Calculated properties

a Pd6Ag2B(111) slab [Fm-3m] (film 18.5 angstroms in thickness) was studied in r2SCAN+SOC (remark: doubtful), where its electronic density of states near the Fermi level (within about 0.2 eV) equals 0.426 states/eV per atom.